According to DFT (r2SCAN), an O atom (bonded to 2 In and 1 Ga; 3.44 Å from the defect) at interstitial H (charge +1; as a hydroxyl; nearest metals Zn at 2.2 Å, Ga at 2.4 Å, In at 2.7 Å, Ga at 2.8 Å and In at 2.9 Å) in amorphous InGaZnO4 (remark: such values missed their lab check; a learned potential made the glass) has an electric quadrupole coupling constant C_Q of the O-17 nucleus of 5.89 MHz and an electric field gradient asymmetry parameter of 0.48.